DFT results

CsPt5SbTe2 [Cmmm] | r2SCAN meta-GGA | volume 24 Å³/atom